First-principles data

| Compound | Space group | System | Theory | Result |
|---|---|---|---|---|
| SiHfO4 | P4/nbm | (100) surface, 7.5 Å film | DFT-PBEsol | electron affinity 3.57 eV |
| MoP | #194 | (10-10)-oriented surface, 5.5 Å film | DFT-PBEsol | electronic DOS in a window of about ±0.2 eV centered on the Fermi energy 0.749 states/eV per atom |